Sr2HgTaO6 (space group P-1) was studied in r²SCAN+D3, where its K0 equals 118 GPa.
Within DFT-r2SCAN, CaCu5-type YCu5 is found to have a K0 of 124 GPa.